Computed values

At the r²SCAN level, K2TeCl6 [No. 225] shows a hole eff. mass (directional harmonic avg.) of 1.797 m₀.

According to PBEsol, vacancy-ordered double perovskite Cs2SnBr6 (remark: doubtful) has a hole eff. mass (directional harmonic avg.) of 1.123 m₀.

According to MS2, mercury lead magnesium selenide (HgPbMg2Se4) [No. 156] (3:3 superlattice) (remark: doubtful: the gap is so narrow that the bands may be inverted) has a hole eff. mass (directional harmonic avg.) of 0.301 m₀.

At the PBEsol level, ordered GaP0.5Sb0.25As0.25 [No. 6] (2:2 superlattice) (remark: doubtful: the gap is so narrow that the bands may be inverted) shows a hole eff. mass (directional harmonic avg.) of 0.126 m₀.

According to PBEsol, NaLaTiSnO6 [P4mm] (1 + 1 superlattice) (remark: doubtful) has a hole eff. mass (directional harmonic avg.) of 1.899 m₀.

At the RPBE level, ordered Rb0.5Na0.5HO [No. 6] (remark: doubtful) shows a hole eff. mass (directional harmonic avg.) of 2.302 m₀.

At the LDA level, Pb3CdTe2Se2 [No. 8] (1:1 superlattice) shows a hole eff. mass (directional harmonic avg.) of 0.136 m₀.

According to LDA, ordered In0.5Al0.25Ga0.25P0.5As0.5 [No. 1] (2:2 superlattice) has a hole eff. mass (directional harmonic avg.) of 0.130 m₀.

According to vdW-DF, ordered Cd0.25Mg0.25Zn0.5Se0.5S0.5 [No. 35] (1:1 superlattice) has a hole eff. mass (directional harmonic avg.) of 0.391 m₀.

According to rVV10, ordered SnS0.5Se0.5 [No. 31] has a hole eff. mass (directional harmonic avg.) of 0.297 m₀.

At the PBEsol level, ZnAlPS [R3m] shows a hole eff. mass (directional harmonic avg.) of 0.357 m₀.

According to PBE, HfGeO4 [Cmmm] has a hole eff. mass (directional harmonic avg.) of 1.652 m₀.

At the rev-vdW-DF2 level, WMoSeSTe2 [P3m1] (1 + 1 superlattice) shows a hole eff. mass (directional harmonic avg.) of 1.101 m₀.

According to PBEsol, Rb2Li2SeS [P21/m] (2 + 2 superlattice) has a hole eff. mass (directional harmonic avg.) of 0.990 m₀.

According to AM05, scandium gallium indium nitride (ScGaInN3) [No. 7] (2:2 superlattice) (remark: doubtful) has a hole eff. mass (directional harmonic avg.) of 0.546 m₀.

According to PBE, ordered InAl0.5Ga0.5O3 [No. 146] has a hole eff. mass (directional harmonic avg.) of 1.753 m₀.